First-principles data

Formula & Symmetry & Functional & Unscreened plasma frequency [eV] & rms band velocity at the Fermi level [×10⁵ m/s] & ρλ [×10⁻¹⁶ Ω m²] & Lowest free-carrier plasma energy [eV] & Maximum Drude plasma frequency [eV] & Resistivity–mean free path product along the best axis [×10⁻¹⁶ Ω m²] \\
\hline
Ta₂P₃Se₈ & #55 & r2SCAN+rVV10 & 2.91 & 5.17 & 33.0 & 1.12 & 4.73 & 13.5 \\
Sc₃Sn₂ & #127 & DFT (r2SCAN) & 2.81 & 2.74 & 18.2 & 1.87 & 3.18 & 14.6 \\